DFT results

Ba$_{2}$SrZr$_{3}$O$_{9}$ (P4/mmm) / PBE / electron effective mass m* 0.50 m_e
HfO2 (C2/m), +1.6% biaxial strain in the (100) plane, other dimensions held / vdW-DF2 / electron effective mass m* 2.03 m_e
Sr$_{3}$MgPtO$_{6}$ (R$\bar{3}$c) / revPBE / electron effective mass m* 2.92 m_e
KLaTi2O6 (Fm-3m) / PBEsol / electron effective mass m* 0.54 m_e
In$_{2}$Al$_{2}$AsSb$_{3}$ (Pmm2), -0.8% (100) biaxial strain / PBE / electron effective mass m* 0.05 m_e
LuScTa$_{2}$O$_{8}$ (P2), -1.5% (001) biaxial strain / PBEsol / electron effective mass m* 1.47 m_e
MgZr$_{2}$O$_{5}$ (Cmcm) / LAK / electron effective mass m* 1.62 m_e
SrGeTi$_{2}$O$_{6}$ (P4mm) / PBE (remark: doubtful) / electron effective mass m* 1.01 m_e
SiGe (Imm2), ε_[100] = -0.8%, uniaxial / PW91 / electron effective mass m* 0.25 m_e
Sr$_{2}$ZrO$_{4}$ (Pbam) / PBE / electron effective mass m* 0.72 m_e
CdSeMoO6, sheet, +3% biaxial strain in its plane / rSCAN (remark: doubtful) / electron effective mass m* 6.22 m_e
Zn$_{4}$S$_{3}$Te (Cm), P = 6 GPa / PBE+D3(BJ) / electron effective mass m* 0.18 m_e
BaCaTi$_{2}$O$_{6}$ (Amm2), -0.5% (001) biaxial strain / PBE / electron effective mass m* 0.78 m_e
ScInSe$_{2}$Te (R3m) / PBE (remark: doubtful: the gap is so narrow that the bands may be inverted) / electron effective mass m* 0.42 m_e
GeSi$_{2}$O$_{6}$ (C222) / r2SCAN / electron effective mass m* 0.54 m_e
Mg$_{2}$TiGeO$_{6}$ (R3), -1% (0001) biaxial strain / LDA (remark: doubtful: the differences between the cells may be largely numerical noise or rounding) / electron effective mass m* 1.45 m_e